tantalum aluminum germanide Ta4AlGe (I422) / DFT-r2SCAN / net moment: 0.0 μB/atom